First-principles data

crystal & symmetry & method & result \\
\hline
AsMgNi2O6 & P1, no. 1 & r2SCAN+U & effective mass mn* for electrons 8° away from the c axis 2.6 m0; electron m* at 10° relative to the a axis 10 m0 \\
AgAl4PtSr2 & Amm2, no. 38 & r²SCAN & width of the hyperbolic region 0.00 eV; average interband contribution to Im(ε) in the 800–2500 nm range 30 \\
rhombohedral Bi2Se3 & R-3m & r2SCAN+rVV10 shifted to the HSE06 gap & calculated blueshift of the absorption onset from the bandgap 0.43 eV; direct optical absorption onset E_onset at 10 μm⁻¹ 1.94 eV; direct optical absorption coefficient α at λ = 589 nm 23 per μm; ideal solar cell efficiency for a 0.5 μm thick absorber with direct absorption only 20.2 % \\
Cs4Re6Se13 & C2/c, no. 15 & r2SCAN+rVV10 shifted to the HSE06 gap & b-axis refractive index at 589 nm 3.09; a-axis refractive index at 589 nm 3.12; refractive index at 589 nm normal to the ab plane 3.24 \\
Co4Pd9Ti11 & Cmmm, no. 65 & r²SCAN & site-projected magnetic moment of Co 0.33 μB \\
Cu2SiTe4 & P-42m & r2SCAN+rVV10 & real part ε1 of the complex permittivity for 633 nm light 2.6; ε2 at 633 nm 3.6 \\
HfPr2S5 & Pnma, no. 62 & r²SCAN & 5d orbital population per Pr atom (occupied states) 1.8; 5d orbital population per Hf atom (occupied states) 2.5; 3p orbital population per S atom (occupied states) 4.7; band center ε_3p − E_VBM of occupied S states -2.50 eV \\
MnFeAlS4 & P4122 & r²SCAN & principal EFG component Vzz at the Al site -0.28 ×10²¹ V/m²; Al quadrupolar asymmetry parameter ηQ 0.15; absolute value of the nuclear quadrupole coupling constant of aluminum 1.00 MHz; highest nuclear quadrupole resonance frequency of aluminum 0.300 MHz \\